Crystal  System  Functional  Remark  Result
hydroxylated α-cristobalite SiO₂(101) (single silanols, 4.9 OH/nm²)  reaction O-SiCl3* + H2 → O-SiHCl2* + HCl (co-reactant's ligand exchange; following O-H* + SiCl4 → O-SiCl3* + HCl; the grafted Si is bonded to one O of the surface), calculated in a cell of 1.63 square nanometers  HSE06-D3(BJ)//r2SCAN+rVV10  r2SCAN+rVV10 missed its lab check on barriers  activation energy from the adsorbed state 2.21 eV; TS energy relative to isolated reactants 2.12 eV; Ea,rev (from adsorbed products) 1.54 eV; largest energy rise from any state to any later state along the reaction coordinate, including product desorption 2.21 eV
Ge(100)-(2×1), with one OH and one H on each dimer, and every OH on the same side of the row  etch step (*Ge)2(*GeH)Ge(OH) + HF(g) → (*Ge)2(*GeH)GeF + H2O(g) (HF replacing OH), at the Ge that starts bonded to O at 1.80, Ge at 2.44, Ge at 2.45 and Ge at 2.52 Å, whose 1.80 Å bond breaks, 1.28 nm² cell  r2SCAN+rVV10  this method missed its lab check on barriers  activation energy from the adsorbed state 0.54 eV; TS energy relative to isolated reactants -0.28 eV; reverse barrier height measured from the adsorbed product state 0.60 eV; overall activation barrier including desorption (largest uphill energy difference from any state to a later one) 0.60 eV
amorphous Si₃N₄ with NH₂ and NH surface densities of 4.3 and 4.3 nm⁻²  etch step (*N)3Si(OH) + H2O(g) → (*N)2Si(OH)2 + *NH (H2O breaking the Si-N back bond, with a neighbouring group of the surface as the proton's relay), Si site with initial bond lengths Si-O 1.65 Å and Si-N 1.73, 1.78, 1.79 Å, breaking the 1.73 Å bond, 1.16 nm² cell  rev-vdW-DF2//r2SCAN+rVV10  r2SCAN+rVV10 missed its lab check on barriers; a lower path may exist; its edge-sharing tetrahedra may be unusually reactive; one patch of a glass that a learned potential made; one site of one small amorphous model; the surface is metastable, as it has a lower form  activation energy from the adsorbed state 1.97 eV; TS energy relative to isolated reactants 1.17 eV; reverse barrier 1.40 eV